HSE06 predicts that the strontium–titanium complex (Sr(Hf)–Ti(Hf)) in HfO2 (space group Pca2_1, orthorhombic) (lowest-energy configuration for each charge state) (remark: the pair may not be bound; not checked against measurements) has a transition level (4-/3-) above Ev of 5.70 eV, a pressure coefficient of the (-3/-4) transition level relative to the valence band maximum of 27 meV/GPa and a pressure coefficient of the (-3/-4) transition level relative to the conduction band, as depth below the CBM of -19 meV/GPa.